Computed values

ordered Zr0.25Ti0.75N (space group Cmmm) was studied in DFT-HSE06, where its computed energy gap equals 0.00 eV.
V2O5 (space group C2/c) (lattice fixed to that of Ta2O5) was studied in sX-LDA, where its computed energy gap equals 2.39 eV. As measured, V2O5 (phase not stated) has an optical gap of 2.2 eV (undoped).
Within M08-HX, Rb2TiBr4I2 (space group C2/m) is found to have a computed energy gap of 5.10 eV.
An isolated sheet of ordered Hf0.8Zr0.2Se2 (strained +3% along both in-plane axes) was studied in HISS+SOC, where its computed energy gap equals 1.87 eV.
C6H6Se4 (space group P21) was studied in HSE06+D3, where its computed energy gap equals 1.69 eV.
Within DFT-PBEsol, ordered In0.625Al0.375As0.625Sb0.375 (space group R3m) is found to have a computed energy gap of 0.00 eV.
YbCo2Ga2 (space group I4/mmm) (-3% biaxial strain in the (001) plane) was studied in DFT-r2SCAN, where its computed energy gap equals 0.00 eV.
Within SCAN+rVV10, Nb7C2N5 (space group Immm) (+2% equibiaxial strain in (010)) is found to have a computed energy gap of 0.00 eV.
Within DFT-PBEsol, Ca4Mg2As2BiSb (space group Cm) is found to have a computed energy gap of 0.85 eV.
Within LAK, Sc2Ge2S7 (space group C2/m) is found to have a computed energy gap of 1.17 eV.
Cs3NbO4 (space group Imm2) (+1.5% biaxial strain in the (001) plane, other dimensions held) was studied in DFT-HSE06, where its computed energy gap equals 4.70 eV.
MgCd2SnO4 (space group Imm2) was studied in DFT-r2SCAN (remark: doubtful: the gap is so narrow that the bands may be crossed or inverted), where its computed energy gap equals 0.08 eV.